First-principles data

With PBEsol ΔSCF on r2SCAN+rVV10 geometries, we obtain for a C atom (in C6H18HfN3; bonded to 3 H and N; one of 6 alike) of the adsorbed product of the step Si-H* + Hf(NMe2)4 → Si-Hf(NMe2)3* + HNMe2 on 4H-SiC(0001), with one H on each top Si atom (coverage 1.02 per nm²) (remark: not checked against measurements; the product may have lower forms) a core-level C 1s binding-energy shift (relative to C bonded to 3 H and N in gaseous Hf(NMe2)4) of -0.04 eV. With r2SCAN+rVV10, we obtain for one N2 molecule in amorphous SiOCN with 11% H (modelled as Si40O40N18C10H14) (at one cell's bottleneck, in a ring of 11 Si, 2 C, 2 N and 7 O atoms, centred 2.24 Å from the nearest atom of the undisturbed glass, closest contact N to H 2.41 Å) (remark: not checked against measurements; the glass is a bond-switching model; for the intact gas, which may also react with the glass) a barrier to permeation (highest point of the easiest path through the glass, relative to the free gas) of 0.16 eV, a barrier to diffusion (highest point of the easiest path through the glass, relative to the lowest site) of 0.47 eV and a zero-point correction to the barrier to permeation of 0.04 eV.